When tetragonal GeMo2C2Sn [I-4m2, tetragonal] is calculated with r2SCAN meta-GGA (remark: doubtful: it includes the strain energy of another functional's geometry), the formation energy from the elements is 0.8 eV per atom.
When NaLuTe2 [P63/mmc] is calculated with DFT-LDA, the formation energy from the elements is -1.2 eV per atom.
We ran SCAN+rVV10 on rhombohedral platinum palladium silicide (PtPdSi4) [R-3m, rhombohedral] and found that its formation energy from the elements is -0.4 eV per atom.
When tetragonal Ge4SSe2Te [P4/mmm, tetragonal] is calculated with PET-MAD-S 1.6 (machine-learned potential), the formation energy from the elements is -0.1 eV per atom.
When rhombohedral Ga4Si3GeO14 [R-3m, rhombohedral] is calculated with r2SCAN meta-GGA, the formation energy from the elements is -2.3 eV per atom.
We ran RPA@r2SCAN on tetragonal ruthenium nickel germanide (Ru2NiGe2) [I4mm, tetragonal] and found that its formation energy from the elements is -0.1 eV per atom.
When In2Ga3Al2Sb7 [R3m] is calculated with PET-OMat-S (machine-learned potential), the formation energy from the elements is -0.1 eV per atom.
We ran WC on CuS [P63mc] (remark: doubtful: it includes the strain energy of another functional's geometry) and found that its formation energy from the elements is -0.2 eV per atom. In the lab, CuS (covellite, P63/mmc) shows a formation enthalpy of -52.3 kJ/mol (298 K).